BiSbTe3 (P2/m), sheet, 2 layers
functional: DFT (LDA)
E_vac − E_CBM: 4.67 eV

ilmenite-type LiAsO3 (R-3), N substituting for O, 1 in 24
functional: PBE+D4
remark: doubtful: it includes the strain energy of another functional's geometry
substitution energy: 4.33 eV